DFT results

Formula & Space group & System & Theory & Remark & Result \\
\hline
Sc5Pb4 & C2/m & - & DFT-PBEsol & - & density of states within about 0.2 eV of the Fermi level 0.769 states/eV per atom; shear modulus (Hill average) 34.04 GPa; Young's modulus (Hill average) 87.53 GPa; Poisson's ratio (Hill average) 0.286; longitudinal speed of sound in a polycrystal 3.705 km/s; transverse speed of sound in a polycrystal 2.029 km/s \\
hexagonal Pd2Se & P63/mmc, hexagonal & cell parameters taken from Pd2Te & M11-L & - & density of states within about 0.2 eV of the Fermi level 0.693 states/eV per atom \\
TiPdGe & P-62m & - & HSE12s & - & density of states within about 0.2 eV of the Fermi level 0.212 states/eV per atom \\
CsCl-type RhIn & Pm-3m & +3% biaxial strain in the (001) plane & DFT (r2SCAN) & - & density of states within about 0.2 eV of the Fermi level 0.514 states/eV per atom; mean Fermi velocity 4.330 10⁵ m/s; energy relative to the unstrained cell 12.09 meV/atom; mean in-plane stress, positive in tension 5.443 GPa \\
orthorhombic CaAu4P2 & Cmmm, orthorhombic & - & MS2 & - & density of states within about 0.2 eV of the Fermi level 0.207 states/eV per atom \\
NiCu4Al2 & R-3m & - & DFT (r2SCAN) & - & density of states within about 0.2 eV of the Fermi level 0.356 states/eV per atom \\
BaCo2Si2 & I4/mmm & - & DFT (r2SCAN) & - & density of states within about 0.2 eV of the Fermi level 0.308 states/eV per atom \\
tetragonal LuCu4 & I4/m, tetragonal & - & r²SCAN+rVV10 & - & density of states within about 0.2 eV of the Fermi level 0.299 states/eV per atom \\
Ag5Al3 & P3m1 & - & hybrid DFT (HSE06) & doubtful & density of states within about 0.2 eV of the Fermi level 0.213 states/eV per atom \\
tetragonal NaLi2CrO4 & I-42m, tetragonal & 10 GPa & SCAN & - & density of states within about 0.2 eV of the Fermi level 0.364 states/eV per atom; spin polarisation near the Fermi level 100 %; largest spin moment on one atom 1.010 μB \\
trigonal MoCr3Al2C2 & P3m1, trigonal & +1% (10-10) biaxial strain & DFT (r2SCAN) & - & density of states within about 0.2 eV of the Fermi level 0.702 states/eV per atom; energy relative to the unstrained cell 3.155 meV/atom; mean in-plane stress, positive in tension 4.269 GPa \\
monoclinic TaSn2S4Se2 & C2/m, monoclinic & - & vdW-DF & - & density of states within about 0.2 eV of the Fermi level 0.275 states/eV per atom \\
PtRu & R-3m & - & WC & - & density of states within about 0.2 eV of the Fermi level 1.417 states/eV per atom; mean Fermi velocity 4.335 10⁵ m/s \\
AuCd-type MoPt & - & -1.5% (001) biaxial strain & DFT (r2SCAN) & - & density of states within about 0.2 eV of the Fermi level 0.598 states/eV per atom; mean Fermi velocity 4.326 10⁵ m/s; energy relative to the unstrained cell 13.03 meV/atom; mean in-plane stress, positive in tension -9.716 GPa \\
VNi2Ge & P21/m & - & DFT (r2SCAN) & - & density of states within about 0.2 eV of the Fermi level 0.675 states/eV per atom \\
CdRhSi2 & P4/nmm & on the lattice of ZnRhSi2 & DFT (r2SCAN) & - & density of states within about 0.2 eV of the Fermi level 0.255 states/eV per atom \\
L12 TaCo3 & Pm-3m, cubic & under +0.75% shear between [001] and [110] & DFT (r2SCAN) & - & density of states within about 0.2 eV of the Fermi level 0.717 states/eV per atom; mean Fermi velocity 2.934 10⁵ m/s; energy relative to the unstrained cell 0.394 meV/atom; shear stress 1.424 GPa \\
tetragonal ScZrBi & I4/mmm, tetragonal & -3% (110) biaxial strain & revTPSS & - & density of states within about 0.2 eV of the Fermi level 1.027 states/eV per atom \\
PdNb2S6 & C2/m & - & N12 & - & density of states within about 0.2 eV of the Fermi level 0.162 states/eV per atom \\
UFeS3 & Cmcm & +2.4% uniaxial strain along [001], other dimensions held & DFT (r2SCAN) & doubtful: it relaxed to a cell whose proportions differ from the given one's by over 8% & density of states within about 0.2 eV of the Fermi level 0.174 states/eV per atom; spin polarisation near the Fermi level 50.21 %; largest spin moment on one atom 3.457 μB; energy relative to the unstrained cell 3.509 meV/atom; uniaxial stress, positive in tension 3.455 GPa \\
monoclinic PdAu2 & C2/m, monoclinic & -1.2% axial strain in the [010] direction & DFT-PBEsol & - & density of states within about 0.2 eV of the Fermi level 0.371 states/eV per atom; uniaxial stress, positive in tension -0.749 GPa \\
monoclinic Y2Nb2CSi2 & C2/m, monoclinic & cell parameters taken from Y2Cr2CSi2 & DFT (r2SCAN) & - & density of states within about 0.2 eV of the Fermi level 0.652 states/eV per atom \\
hexagonal PtZn2Ga & P63/mmc, hexagonal & - & DFT (r2SCAN) & doubtful: the k-mesh, or the interpolation on it, may be too coarse & density of states within about 0.2 eV of the Fermi level 0.213 states/eV per atom \\
RhAg3Pd2 & P4/mmm & - & DFT-PBEsol & - & density of states within about 0.2 eV of the Fermi level 0.850 states/eV per atom; spin polarisation near the Fermi level -30.18 %; largest spin moment on one atom 0.634 μB \\
tetragonal ScNbRuIn & P4mm, tetragonal & +1.6% axial strain in the [100] direction & LDA (VWN) & - & density of states within about 0.2 eV of the Fermi level 0.826 states/eV per atom; mean Fermi velocity 2.322 10⁵ m/s \\
Au5Al & P4/mmm & - & MS0 & - & density of states within about 0.2 eV of the Fermi level 0.275 states/eV per atom \\
orthorhombic IrCu2Al4 & Cmmm, orthorhombic & 1.5 GPa & v2-sregTM & - & density of states within about 0.2 eV of the Fermi level 0.244 states/eV per atom \\
IrRh2Fe3Co2 & Fmmm & - & MGGAC & - & density of states within about 0.2 eV of the Fermi level 0.744 states/eV per atom; spin polarisation near the Fermi level -30.71 %; largest spin moment on one atom 3.081 μB \\
monoclinic Ba2SnIn & Cm, monoclinic & - & hybrid DFT (HSE06) & - & density of states within about 0.2 eV of the Fermi level 0.558 states/eV per atom; mean Fermi velocity 4.359 10⁵ m/s \\
monoclinic InHfTi2N4 & P2/m, monoclinic & under +2.25% shear between [001] and [010] & DFT (r2SCAN) & - & density of states within about 0.2 eV of the Fermi level 0.470 states/eV per atom; energy relative to the unstrained cell 2.563 meV/atom; shear stress 3.327 GPa \\
cubic TiRh2Al & Fm-3m, cubic & - & DFT (LDA) & - & density of states within about 0.2 eV of the Fermi level 0.858 states/eV per atom; mean Fermi velocity 2.540 10⁵ m/s \\
NbMo2S3Se3 & P3m1 & +1% uniaxial strain along [1-100], other dimensions held & HSE06+D3(BJ) & - & density of states within about 0.2 eV of the Fermi level 0.209 states/eV per atom \\